Calculated properties

Compound	Space group	System	measured	Method	Remark	Result
Mn3Co3Ga2	Pmmm	-	-	DFT-r2SCAN	-	E_form -0.21 eV per atom
tetragonal Mn₂Au₃Sb₃	P4/mmm, No. 123	-	-	r2SCAN+rVV10	-	magnetic moment 0.00 μB/atom
orthorhombic SrIr₅Ge₃	Cmcm, No. 63	-	-	DFT-r2SCAN	-	calculated density 13.30 g/cc; energy above the lowest-energy combination of other phases 117 meV per atom; cohesive energy 5.81 eV per atom; total DOS at the Fermi energy 0.61 per eV per atom
tetragonal Cr₉Ga₂Si	P4₂/mmc, No. 131	(102) surface plane	-	DFT-r2SCAN	-	surface energy γ 1.97 J/m2
trigonal Ni₂HfZrS₆	P3m1, No. 156	-	-	r2SCAN+rVV10	-	magnetic moment 0.00 μB/atom
SrCaFeNbO6	Cc	-	-	DFT-r2SCAN	-	highest magnetic moment on any atom 3.81 μB; volume magnetization μ_0M 0.00 T; energy change from FM to the most stable non-FM ordering -181 meV per magnetic atom
orthorhombic SrNi₄ZnP₃	Cmcm, No. 63	-	-	DFT-r2SCAN	-	magnetic moment 0.00 μB/atom
triclinic Ba₃MoS₆	P1, No. 1	-	-	DFT-r2SCAN	-	magnetic moment 0.00 μB/atom
monoclinic BaSnNbN₃	P2₁/c, No. 14	-	-	DFT-r2SCAN	-	E_form -0.86 eV per atom
Ti5MnSb2	I4/mcm	-	-	DFT-r2SCAN	-	E_form -0.45 eV per atom
monoclinic NiFeAl₂S₅	C2/m, No. 12	-	-	r2SCAN+rVV10	-	volume 16.8 A^3/atom
monoclinic Nb₅Co₄Ge	P2/c, No. 13	-	-	DFT-r2SCAN	the magnetic order is undecided	highest magnetic moment on any atom 1.68 μB; volume magnetization μ_0M 0.03 T; absolute spin polarisation at the Fermi level 3 %
rhombohedral Nb₂Cr₃C₄	R3̄m, No. 166	double counting: fixed, bands: pbesol, kelvin: 600	-	PBEsol+DMFT at 600 K with a fixed double counting, paramagnetic	-	PM-state E_gap (DMFT) 0.0 eV; largest long-time local moment (z component, paramagnetic DMFT) 1.78 μB; largest instantaneous local magnetic moment along one axis from DMFT 2.47 μB
hexagonal Pt₂Si	P6̄2m, No. 189	-	density 16.271 g/cm³ (β, Fe2P type, X-ray density)	DFT-r2SCAN	-	calculated density 15.90 g/cc; energy above the lowest-energy combination of other phases 122 meV per atom; cohesive energy 5.99 eV per atom; total DOS at the Fermi energy 0.18 per eV per atom
Fe12ThO20	F23	-	-	r2SCAN, by a search for non-collinear orders	-	net magnetic moment (non-collinear calculation) 0.00 μB per formula unit
rhombohedral CaCdAlAsS₂	R3m, No. 160	-	-	r2SCAN+rVV10	-	calculated density 3.74 g/cc; cohesive energy 4.02 eV per atom
triclinic BaCrHfO₆	P1, No. 1	-	-	DFT-r2SCAN	-	E_form -2.90 eV per atom
tetragonal KCN	P4/mmm, No. 123	-	KCN (cubic, Fm-3m): density 1.56 g/cm³ (298 K)	DFT-r2SCAN	-	calculated density 1.94 g/cc; energy above the lowest-energy combination of other phases 149 meV per atom; cohesive energy 4.77 eV per atom
orthorhombic YAlAs₂	Pmn2₁, No. 31	-	-	r2SCAN+rVV10	-	E_form -1.20 eV per atom
W2O5	P2/m	-	-	r2SCAN+U	-	G-modulus 80 GPa; Young's modulus 214 GPa
tetragonal MgSe	I4₁md, No. 109	-	MgSe (zinc blende, F-43m): band gap 4.05 eV (300 K)	DD-RSH-CAM with spin-orbit coupling	-	calculated VBM–CBM gap 3.36 eV
monoclinic BaSrLaSc₂AlO₈	Pc, No. 7	-	-	DFT-r2SCAN	-	calculated density 5.20 g/cc; energy above the lowest-energy combination of other phases 17 meV per atom; cohesive energy 6.54 eV per atom
tetragonal CsV₂As₂	I4/mmm, No. 139	-	-	DFT-r2SCAN	-	highest magnetic moment on any atom 1.37 μB; volume magnetization μ_0M 0.00 T; absolute spin polarisation at the Fermi level 0.00 %; energy change from FM to the most stable non-FM ordering -69 meV per magnetic atom
monoclinic La₄Tc₃O₁₀(OH)₄	C2, No. 5	-	-	r2SCAN+rVV10	-	energy lowering from the trial's own spin structure to the most stable one found, whether collinear or non-collinear 0.0 meV per magnetic atom; stabilisation energy of non-collinear magnetic order at fixed crystal structure 0.0 meV per magnetic atom; E(lowest collinear) − E(noncollinear) 0.0 meV per magnetic atom; energy gain of noncoplanar order over the lowest coplanar or collinear state 0.0 meV per magnetic atom; ΔE = E(FM) − E(lowest order, noncollinear included) 39 meV per magnetic atom; magnetisation μ₀M with spins free to rotate 0.00 T
monoclinic CsCe(BO₃)(CO₃)	P2/c, No. 13	-	-	r2SCAN+rVV10	-	magnetic moment 0.00 μB/atom
trigonal WFeBi₂	P3̄m1, No. 164	-	-	r2SCAN+rVV10	-	highest magnetic moment on any atom 2.95 μB; volume magnetization μ_0M 0.00 T; absolute spin polarisation at the Fermi level 0.00 %; energy change from FM to the most stable non-FM ordering -47 meV per magnetic atom
orthorhombic NiPt	Pmma, No. 51	(100) surface plane	-	DFT-r2SCAN	-	surface energy γ 1.49 J/m2
tetragonal Al₂Si	P4/mmm, No. 123	-	-	DFT-r2SCAN	-	magnetic moment 0.00 μB/atom
orthorhombic MnGaO₃	Pnma, No. 62	-	-	DFT-r2SCAN	the magnetic order is undecided	magnetic moment 0.80 μB/atom
tetragonal MgHgZn₂Te₄	I4̄, No. 82	(110) surface plane	-	r2SCAN+rVV10	-	surface energy γ 0.39 J/m2
Mn2Au2Te	P21/m	-	-	r2SCAN+rVV10	the magnetic order is undecided	highest magnetic moment on any atom 4.20 μB; volume magnetization μ_0M 0.25 T; absolute spin polarisation at the Fermi level 5 %; energy change from FM to the most stable non-FM ordering -63 meV per magnetic atom
tetragonal MgC	P4/mmm, No. 123	-	-	r2SCAN+rVV10	-	E_form 0.16 eV per atom